DFT results

| compound | symmetry | theory | remark | result |
|---|---|---|---|---|
| orthorhombic BaTiMnBi<sub>2</sub>O | Pmmm | PBEsol | doubtful: it relaxed to a cell whose proportions differ from the given one's by over 8% | atomic volume 22.8 Å³ per atom |
| orthorhombic Ta<sub>3</sub>Ag | Cmmm | PBEsol | - | resistivity ρ at 300 K 22.4 μΩ·cm |